First-principles data

PET-OMat-S (machine-learned potential) run on Y4SiGeS2 (space group Cmmm, No. 65) finished: mean atomic volume = 23 Å³ per atom